Simulation summary

| crystal | theory | remark | result | measured |
|---|---|---|---|---|
| Ge–AlAs heterointerface, pseudomorphic on GaAs(110) | HSE06+SOC | this method failed a lab check: barrier for electrons | electron barrier from the first layer into the second -0.001 eV | the interface of Ge with AlAs: conduction band offset 0.67 eV (in size, average, amorphous or crystalline Ge on AlAs and AlAs on Ge(100), photoemission) |
| BaxCa1−xTiO3 (x = 0.5)–SrSnxGe1−xO3 (x = 0.5) heterointerface, pseudomorphic on Ba0.5Ca0.5TiO3(001) | a dielectric-dependent hybrid+SOC | this method failed a lab check: barrier for electrons | electron barrier from the first layer into the second -0.295 eV | - |
| AgTaO3/BiScO3 on NdScO3(001) | a dielectric-dependent hybrid+SOC | this method failed a lab check: barrier for electrons | electron barrier from the first layer into the second 0.378 eV | - |
| In0.5Al0.5As0.8125Sb0.1875–AlAs1−xSbx (x = 0.9375) heterointerface, pseudomorphic on GaSb(001) | HSE06+SOC | - | electron barrier from the first layer into the second 0.778 eV; hole barrier from the first layer into the second -0.171 eV; theoretical first layer's gap 0.895 eV; theoretical second layer's gap 1.502 eV | - |
| β-(AlxGa1−x)2O3 (x = 0.375)–β-Ga2O3 heterointerface, pseudomorphic on β-AlGaO3(010) | a dielectric-dependent hybrid+SOC | - | electron barrier from the first layer into the second -0.820 eV; theoretical first layer's gap 6.045 eV; theoretical second layer's gap 5.234 eV | - |
| In0.1875Al0.4375Ga0.375N–GaN heterointerface, pseudomorphic on GaN(0001) | HSE06+SOC | - | electron barrier from the first layer into the second 0.012 eV; theoretical first layer's gap 3.272 eV; theoretical second layer's gap 3.223 eV | - |
| β-AlInxGa1−xO3 (x = 0.25)–β-(AlxGa1−x)2O3 (x = 0.125) heterointerface, pseudomorphic on β-Al0.25Ga1.75O3(010) | a dielectric-dependent hybrid+SOC | - | electron barrier from the first layer into the second -0.357 eV; theoretical first layer's gap 5.795 eV; theoretical second layer's gap 5.310 eV | - |
| In0.375Al0.625Sb/In0.75Ga0.25As on GaSb(001) | HSE06+SOC | - | electron barrier from the first layer into the second -1.381 eV; hole barrier from the first layer into the second 0.395 eV; theoretical first layer's gap 1.180 eV; theoretical second layer's gap 0.194 eV | - |
| GaAs1−xPx (x = 0.25)–AlxGa1−xAs (x = 0.0625) heterointerface, pseudomorphic on GaAs0.8125Sb0.1875(001) | HSE06+SOC | - | electron barrier from the first layer into the second -0.097 eV; hole barrier from the first layer into the second -0.008 eV; theoretical first layer's gap 1.270 eV; theoretical second layer's gap 1.165 eV | - |
| Si0.90625Ge0.09375/Si0.71875Ge0.28125 on Si0.90625Ge0.09375(001) | HSE06+SOC | - | electron barrier from the first layer into the second 0.074 eV; hole barrier from the first layer into the second -0.195 eV; theoretical first layer's gap 1.080 eV; theoretical second layer's gap 0.959 eV | - |
| Si0.40625Ge0.59375/Si0.96875Ge0.03125 on Si0.25Ge0.75(001) | HSE06+SOC | - | electron barrier from the first layer into the second -0.505 eV; hole barrier from the first layer into the second 0.275 eV; theoretical first layer's gap 0.860 eV; theoretical second layer's gap 0.629 eV | - |
| GaN–In0.125Al0.625Ga0.25N heterointerface, pseudomorphic on Al0.25Ga0.75N(0001) | HSE06+SOC | - | electron barrier from the first layer into the second 0.317 eV; theoretical first layer's gap 3.259 eV; theoretical second layer's gap 3.838 eV | - |